DFT results

formula & symmetry & functional & result \\
\hline
Tl$_{3}$CeY$_{2}$S$_{6}$ (thallium cerium yttrium sulfide) & C2/m & r2SCAN+rVV10 shifted to the HSE06 gap & n (E ∥ a, λ = 589 nm) 2.44; real part of the refractive index for E ∥ b at 589 nm 2.44; n(589 nm, E ⊥ ab) 2.49 \\
BiSe$_{2}$ (bismuth selenide) & C2/m & r2SCAN shifted to the HSE06 gap+SOC & refractive index at 589 nm in a direction 14° from the a axis 4.07; n(589 nm) at 24° from the b axis 4.62; refractive index (589 nm, 37° from c) 4.63 \\
CoSc$_{7}$Cl$_{12}$ (cobalt scandium chloride) & R$\bar{3}$ & r2SCAN shifted to the HSE06 gap & refractive index perpendicular to the c axis at 589 nm 1.94; n$_{c}$(589 nm) 2.05 \\
Dy(H2PO2)3 & C2/m & r2SCAN+rVV10 shifted to the HSE06 gap & refractive index at 589 nm in a direction 9° from the a axis 1.60; principal refractive index at 589 nm (axis nearly normal to the ab plane) 1.63; real part of the refractive index for E ∥ b at 589 nm 1.63 \\
C$_{14}$H$_{18}$Br$_{2}$I$_{2}$N$_{2}$ & P$\bar{1}$ & r2SCAN+rVV10 shifted to the HSE06 gap & refractive index at 589 nm in a direction 30° from the a axis 1.62; n(589 nm) at 46° from the b axis 1.90; refractive index (589 nm, 43° from c) 2.34 \\
CuGa2AsSe2 & Cmc21 & r2SCAN shifted to the HSE06 gap & n (E ∥ a, λ = 589 nm) 3.52; real part of the refractive index for E ∥ b at 589 nm 3.73; n$_{c}$(589 nm) 3.56 \\
Rb2Cd2Po2S & C2/m & r2SCAN+rVV10 shifted to the HSE06 gap & refractive index (589 nm, 26° from c) 2.77; refractive index at 589 nm in a direction 58° from the a axis 2.90; real part of the refractive index for E ∥ b at 589 nm 3.17 \\
NbP$_{4}$S$_{10}$Cl$_{5}$ & P$\bar{1}$ & r2SCAN+rVV10 shifted to the HSE06 gap & refractive index (589 nm, 52° from c) 2.47; n(589 nm) at 51° from the b axis 2.55; refractive index at 589 nm in a direction 12° from the a axis 2.60 \\
C$_{19}$H$_{20}$O & Cmc2$_{1}$ & r2SCAN+rVV10 shifted to the HSE06 gap & n (E ∥ a, λ = 589 nm) 1.97; real part of the refractive index for E ∥ b at 589 nm 1.72; n$_{c}$(589 nm) 1.74 \\
CaBiS$_{2}$Cl & C2/m & r2SCAN shifted to the HSE06 gap+SOC & refractive index (589 nm, 43° from c) 2.42; refractive index at 589 nm in a direction 41° from the a axis 2.78; real part of the refractive index for E ∥ b at 589 nm 2.97 \\
SrSnF$_{4}$ (strontium tin fluoride) & P4/mmm & r2SCAN shifted to the HSE06 gap & refractive index perpendicular to the c axis at 589 nm 1.74; n$_{c}$(589 nm) 1.72 \\
RaGa$_{2}$Br$_{8}$ (radium gallium bromide) & C2/m & r2SCAN+rVV10 shifted to the HSE06 gap & real part of the refractive index for E ∥ b at 589 nm 1.87; refractive index at 589 nm in a direction 51° from the a axis 1.88; refractive index (589 nm, 32° from c) 1.90 \\